Simulation summary

At the HSE06-D3(BJ)//r²SCAN+rVV10 with a ωB97M-V cluster correction level, the etch step (*N)2(*NH)Si(OCH3) + HF(g) → (*N)2SiF(OCH3)···*NH2 (HF adding across the Si-N back bond (to *NH)) on β-Si3N4(0001) (NH2: 6.0 nm⁻², NH: 6.0 nm⁻²) (A_cell = 1.50 nm²) (remark: not checked against measurements) shows a ΔE_ads prior to reaction (< 0 when bound) of -0.71 eV and a reaction energy ΔEr (product relative to isolated reactants) of 0.44 eV.
At the ωB97M-V//r²SCAN+rVV10 with a CCSD(T) cluster correction level, the etch step (*Si)2(*SiH)SiH + HCl(g) → (*Si)2SiHCl + *SiH2 (HCl breaking the Si-Si dimer bond) on mono-H-terminated Si(100)-(2×1) (one H bonded to each dimer atom) (1.18 nm² slab cell) (remark: not checked against measurements) shows a ΔE_ads before reaction (negative if bound) of -0.14 eV and a ΔE from the separated reactants to the product of -0.94 eV.
According to r²SCAN+rVV10, the ligand transfer F* + HCOOH → HCOO* + HF, which hands HCOO to a top Ga atom (originally bonded to 3 F and 2 O) on F-terminated β-Ga2O3(010) (11.6 F/nm²) (1.37 nm² slab cell) (remark: not checked against measurements; the surface is metastable, as it has a lower form) has a ΔE_ads before reaction (negative if bound) of -1.68 eV, a ΔE_rxn (separated reactants → adsorbed products, before desorption) of -1.68 eV and an energy of the separated products relative to the separated reactants, in the most stable surface configuration found of -1.06 eV.
According to r²SCAN+rVV10, the etch step (*O)2TiF2 + HF(g) → (*O)TiF3 + *OH (HF breaking the Ti-O back bond; once the site has reacted with 1 HF; Ti in place of the reacting Si atom; the site also has a dative bond to *OH) on α-cristobalite SiO2(101) with 4.9 single silanols per nm² (1.63 nm² cell) (remark: not checked against measurements) has a ΔE_ads prior to reaction (< 0 when bound) of -0.72 eV and a reaction energy ΔEr (product relative to isolated reactants) of -0.49 eV.
At the HSE06-D3(BJ)//r²SCAN+rVV10 level, the reaction BH3(g) → BH2* + H* (dissociative adsorption; BH2 goes to the Si atom and H to the Ge atom) at the two atoms of one dimer (bare Si and bare Ge) on Si0.5Ge0.5 (001) 2x1, clean, fully strained to Si, in-plane strain −2.0% (in-plane supercell area 2.36 nm²) (remark: not checked against measurements; one random arrangement of the alloy) shows an adsorption energy of the reactant before it reacts (negative values mean binding) of -1.77 eV and a ΔE_rxn from the separated reactants to the product of -1.74 eV.
According to rev-vdW-DF2//r²SCAN+rVV10, the reaction NH2(g) + H* → NH3(g) (abstraction by a radical) at a surface N adatom on H-covered AlN(0001)-2×2 with N adatoms (1.00 nm² cell) (remark: not checked against measurements; the surface has already gained unpaired spins) has an adsorption energy of the reactant before it reacts (negative values mean binding) of -2.02 eV.
At the r²SCAN+rVV10 level, the reaction SiH3CH3(g) → SiH2CH3* + H* (dissociative adsorption) at the two atoms of one dimer (bare Ge and bare Ge) on clean strained-Ge (001) surface (2×1, +1.5% in-plane strain) (in-plane supercell area 2.64 nm²) (remark: not checked against measurements) shows an adsorption energy of the reactant before it reacts (negative values mean binding) of -0.52 eV and a ΔE_rxn from the separated reactants to the product of -1.62 eV.
At the rev-vdW-DF2//r²SCAN+rVV10 level, the etch step CF4(g) → CF2 (on 1 O) + 2 F (each on 1 Ti) (CF4 breaking its C-F bond) on pristine tetragonal SrTiO3(001) with TiO2 termination (1.21 nm² slab cell) (remark: not checked against measurements) shows a ΔE_ads before reaction (negative if bound) of -0.22 eV and a ΔE from the separated reactants to the product of -1.93 eV.